isolated system of one neutral boron atom and one neutral fluorine atom, sign convention: + for a positive F end, state: lowest found
functional: scalar-relativistic r²SCAN
electric dipole moment μ(r = 0.05 Å): 0.14 D
electric dipole moment μ(r = 0.07 Å): -0.71 D
electric dipole moment μ(r = 0.1 Å): -1.35 D
electric dipole moment μ(r = 0.125 Å): -1.87 D
electric dipole moment μ(r = 0.15 Å): -2.33 D
electric dipole moment μ(r = 0.2 Å): -3.06 D

gaseous Cu(Me-amd)2, Me-amd: N,N'-dimethylacetamidinato
functional: PBE0-D3(BJ)
molecular dipole moment: 0.01 D
HOMO eigenvalue: -5.24 eV
calculated ε_LUMO − ε_HOMO: 4.14 eV
E_ZPVE: 684.3 kJ/mol
S⦵(298 K): 594 J/(mol K)
strongest IR band position (harmonic): 1620 cm⁻¹

gaseous TiCl4(NH3)
functional: PBE0-D3(BJ)
molecular dipole moment: 5.01 D
HOMO eigenvalue: -8.76 eV
calculated ε_LUMO − ε_HOMO: 5.42 eV
E_ZPVE: 118.0 kJ/mol
S⦵(298 K): 405 J/(mol K)
strongest IR band position (harmonic): 459 cm⁻¹

gaseous InH2Br
functional: PBE0-D3(BJ)
molecular dipole moment: 2.64 D
HOMO eigenvalue: -7.82 eV
calculated ε_LUMO − ε_HOMO: 5.78 eV
E_ZPVE: 32.7 kJ/mol
S⦵(298 K): 288 J/(mol K)
strongest IR band position (harmonic): 1872 cm⁻¹

gaseous Ru(cyclo[CH2CHCHCHCHCH])(PhEt), PhEt: ethylbenzene
functional: ωB97X-D3(BJ)
electric dipole moment: 1.74 D

gaseous BMe(NMe2)2, name: bis(dimethylamino)(methyl)borane
functional: ωB97M-V without VV10//ωB97X-D3(BJ)
electric dipole moment: 0.64 D

gaseous Si(CH3)3(OSiH2OSiH2Cl)
functional: ωB97X-D3(BJ)
electric dipole moment: 1.10 D

gaseous TeMe(OtBu)
functional: PBE0-D3(BJ)
molecular dipole moment: 1.49 D
HOMO eigenvalue: -5.78 eV
calculated ε_LUMO − ε_HOMO: 4.62 eV
E_ZPVE: 425.1 kJ/mol
S⦵(298 K): 419 J/(mol K)
strongest IR band position (harmonic): 1210 cm⁻¹